Formula	Case	Method	Remark	Adsorption energy (negative if bound) [eV]
CoCp(CO)2 adsorbed on amorphous Al2O3 with 7.2 OH per nm²	intact molecule, surface coverage 0.90 nm^-2	RPBE-D3//r²SCAN+rVV10	not checked against measurements; one small patch, and a learned potential made the glass; the surface is metastable, as it has a lower form	-0.82
MeOH adsorbed on a free monolayer of WS2	intact molecule, surface coverage 0.72 nm^-2	rev-vdW-DF2//r²SCAN+rVV10	not checked against measurements	-0.22